Calculated properties

r2SCAN meta-GGA predicts that CuFeSb4 (P2/m) has a states at the Fermi level of 0.43 per eV per atom. r2SCAN meta-GGA gives Ge6Mn6Nd (P6/mmm) a states at the Fermi level of 0.35 per eV per atom. r2SCAN meta-GGA predicts that AuInNi4 (F-43m) has a states at the Fermi level of 0.77 per eV per atom. r2SCAN meta-GGA gives CoHfInRu (F-43m) a states at the Fermi level of 0.14 per eV per atom. r2SCAN meta-GGA gives Au2BaGe (I-4m2) a states at the Fermi level of 0.35 per eV per atom. r2SCAN meta-GGA gives Ti3NiGa2 (P4/mmm) a states at the Fermi level of 0.68 per eV per atom. r2SCAN meta-GGA predicts that Ba2Au2Sn (C2/c) has a states at the Fermi level of 0.20 per eV per atom. r2SCAN meta-GGA predicts that AuLaZn (Pnma) has a states at the Fermi level of 0.50 per eV per atom. r2SCAN meta-GGA predicts that As4HfScZr2 (P2/m) has a states at the Fermi level of 0.43 per eV per atom. r2SCAN meta-GGA gives beta-nickel monoaluminide a states at the Fermi level of 0.40 per eV per atom. r2SCAN meta-GGA predicts that AlInMg4Pt2 (P-6m2) has a states at the Fermi level of 0.30 per eV per atom. r2SCAN meta-GGA predicts that GaNiZr (P-62m) has a states at the Fermi level of 0.29 per eV per atom. r2SCAN meta-GGA gives V5Ga3 (I4/mcm) a states at the Fermi level of 0.22 per eV per atom. r2SCAN+rVV10 gives BiK2Sn (Pbcm) a states at the Fermi level of 0.17 per eV per atom. r2SCAN meta-GGA gives SrMnAgP (P4/nmm) a states at the Fermi level of 0.36 per eV per atom. r2SCAN meta-GGA gives CrMoTa2 (P4/mmm) a states at the Fermi level of 0.87 per eV per atom. r2SCAN+rVV10 gives PbS2Tl2 (P-3m1) a states at the Fermi level of 0.008 per eV per atom. r2SCAN meta-GGA gives Cu3Mg2P (P63/mmc) a states at the Fermi level of 0.18 per eV per atom. r2SCAN meta-GGA gives CeNi3 (P63/mmc) a states at the Fermi level of 0.91 per eV per atom. r2SCAN meta-GGA gives LiNi6Si6 (P6/mmm) a states at the Fermi level of 0.22 per eV per atom. r2SCAN meta-GGA predicts that Al7Cu5Mg (Imm2) has a states at the Fermi level of 0.25 per eV per atom. r2SCAN meta-GGA gives Nb2PtTi3 (Cmmm) a states at the Fermi level of 1.06 per eV per atom. r2SCAN meta-GGA gives As2NaPd5 (Immm) a states at the Fermi level of 0.43 per eV per atom. r2SCAN meta-GGA gives B4UW (Pbam) a states at the Fermi level of 0.38 per eV per atom. r2SCAN meta-GGA predicts that La2ScAg2 (P4/mbm) has a states at the Fermi level of 1.16 per eV per atom. r2SCAN+U predicts that BaLa4Mn5O15 (C2/m) has a states at the Fermi level of 0.079 per eV per atom. r2SCAN meta-GGA gives FePd4V (Pmmm) a states at the Fermi level of 0.67 per eV per atom. r2SCAN meta-GGA predicts that Au3RhSc4 (Pmmm) has a states at the Fermi level of 0.65 per eV per atom. r2SCAN meta-GGA predicts that Co2Ga5Ti (I4/mmm) has a states at the Fermi level of 0.47 per eV per atom. r2SCAN meta-GGA gives Mo6TaV (Cmmm) a states at the Fermi level of 0.44 per eV per atom. r2SCAN meta-GGA predicts that CoMn8 (I4/mmm) has a states at the Fermi level of 0.73 per eV per atom. r2SCAN meta-GGA predicts that Al6HfNi6 (Immm) has a states at the Fermi level of 0.49 per eV per atom.